Simulation summary

crystal & space group & functional & result \\
\hline
γ′-vanadia & Pnma & r2SCAN+rVV10 & orientation-averaged dn/dp 42.91 10⁻³ per GPa; stress-optical constant C$_{max}$ 28.1 per TPa; highest AO figure of merit for longitudinal acoustic waves 81 10⁻¹⁵ s³/kg; highest value of the Brillouin figure n⁷p²/(ρv) 2452.7 10⁻⁹ m² s/kg \\
PNS & I212121 & r2SCAN+rVV10 & orientation-averaged dn/dp 16.71 10⁻³ per GPa; stress-optical constant C$_{max}$ 28.27 per TPa; highest AO figure of merit for longitudinal acoustic waves 16.9 10⁻¹⁵ s³/kg; highest value of the Brillouin figure n⁷p²/(ρv) 1071.3 10⁻⁹ m² s/kg \\
BaBr2F & Cmce & r2SCAN+rVV10 & orientation-averaged dn/dp 29.63 10⁻³ per GPa; stress-optical constant C$_{max}$ 48.33 per TPa; highest AO figure of merit for longitudinal acoustic waves 146.6 10⁻¹⁵ s³/kg; highest value of the Brillouin figure n⁷p²/(ρv) 1799 10⁻⁹ m² s/kg \\
FrHBr$_{2}$ & C2/m & r2SCAN & orientation-averaged dn/dp 77.41 10⁻³ per GPa; stress-optical constant C$_{max}$ 46.18 per TPa; highest AO figure of merit for longitudinal acoustic waves 154.6 10⁻¹⁵ s³/kg \\
AgAuF4 & P4/mbm & r2SCAN+rVV10 & orientation-averaged dn/dp 41.58 10⁻³ per GPa; stress-optical constant C$_{max}$ 28.7 per TPa; highest AO figure of merit for longitudinal acoustic waves 205.17 10⁻¹⁵ s³/kg; highest value of the Brillouin figure n⁷p²/(ρv) 4354.2 10⁻⁹ m² s/kg \\
AuKS & Cmcm & r2SCAN+rVV10 & orientation-averaged dn/dp 49.51 10⁻³ per GPa; stress-optical constant C$_{max}$ 36.77 per TPa; highest AO figure of merit for longitudinal acoustic waves 122.7 10⁻¹⁵ s³/kg; highest value of the Brillouin figure n⁷p²/(ρv) 1272.3 10⁻⁹ m² s/kg \\
Cs2MgI2Br2 & I4/mmm & r2SCAN+rVV10 & orientation-averaged dn/dp 32.08 10⁻³ per GPa; highest AO figure of merit for longitudinal acoustic waves 40.7 10⁻¹⁵ s³/kg; highest value of the Brillouin figure n⁷p²/(ρv) 338 10⁻⁹ m² s/kg \\
ordered Cs$_{0.5}$Rb$_{0.5}$Br$_{2}$Cl & Pmn2$_{1}$ & r2SCAN+rVV10 & orientation-averaged dn/dp 59.68 10⁻³ per GPa; stress-optical constant C$_{max}$ 116.43 per TPa; highest AO figure of merit for longitudinal acoustic waves 179 10⁻¹⁵ s³/kg; highest value of the Brillouin figure n⁷p²/(ρv) 2067.9 10⁻⁹ m² s/kg \\
Sr$_{2}$OI$_{2}$ & Ibam & r2SCAN+rVV10 & orientation-averaged dn/dp 21.28 10⁻³ per GPa; stress-optical constant C$_{max}$ 6.75 per TPa; highest AO figure of merit for longitudinal acoustic waves 24.1 10⁻¹⁵ s³/kg; highest value of the Brillouin figure n⁷p²/(ρv) 252.6 10⁻⁹ m² s/kg \\
Bi$_{2}$LuO$_{4}$Cl & P4/mmm & r2SCAN & orientation-averaged dn/dp 10.25 10⁻³ per GPa; stress-optical constant C$_{max}$ 9.87 per TPa; highest AO figure of merit for longitudinal acoustic waves 14.8 10⁻¹⁵ s³/kg \\
ordered K$_{0.5}$Na$_{0.5}$NbO$_{3}$ & R3 & r2SCAN+rVV10 & orientation-averaged dn/dp 9.05 10⁻³ per GPa; highest AO figure of merit for longitudinal acoustic waves 25.47 10⁻¹⁵ s³/kg; highest value of the Brillouin figure n⁷p²/(ρv) 1387.8 10⁻⁹ m² s/kg \\
Tl$_{3}$MoO$_{4}$(HSeO$_{3}$)·2H$_{2}$O & P1 & r2SCAN+rVV10 & orientation-averaged dn/dp 35.83 10⁻³ per GPa; highest AO figure of merit for longitudinal acoustic waves 71.3 10⁻¹⁵ s³/kg; highest value of the Brillouin figure n⁷p²/(ρv) 843 10⁻⁹ m² s/kg \\
Pb$_{2}$Cs$_{2}$O$_{3}$ & I2$_{1}$3 & r2SCAN & orientation-averaged dn/dp 37.78 10⁻³ per GPa; stress-optical constant C$_{max}$ 38.04 per TPa; highest AO figure of merit for longitudinal acoustic waves 66.21 10⁻¹⁵ s³/kg; highest value of the Brillouin figure n⁷p²/(ρv) 448.5 10⁻⁹ m² s/kg \\
CsHI$_{2}$ & I4/mcm & r2SCAN & orientation-averaged dn/dp 78.10 10⁻³ per GPa; stress-optical constant C$_{max}$ 55.4 per TPa; highest AO figure of merit for longitudinal acoustic waves 112.75 10⁻¹⁵ s³/kg; highest value of the Brillouin figure n⁷p²/(ρv) 829.7 10⁻⁹ m² s/kg \\
ordered CsBr$_{0.75}$Cl$_{2.25}$ & Pm & r2SCAN+rVV10 & orientation-averaged dn/dp 54.64 10⁻³ per GPa; stress-optical constant C$_{max}$ 157.5 per TPa; highest AO figure of merit for longitudinal acoustic waves 141.03 10⁻¹⁵ s³/kg; highest value of the Brillouin figure n⁷p²/(ρv) 1633.4 10⁻⁹ m² s/kg \\
BeNa$_{2}$I$_{4}$ & Pnma & r2SCAN & orientation-averaged dn/dp 46.96 10⁻³ per GPa; stress-optical constant C$_{max}$ 14.44 per TPa; highest AO figure of merit for longitudinal acoustic waves 60.33 10⁻¹⁵ s³/kg; highest value of the Brillouin figure n⁷p²/(ρv) 335.1 10⁻⁹ m² s/kg \\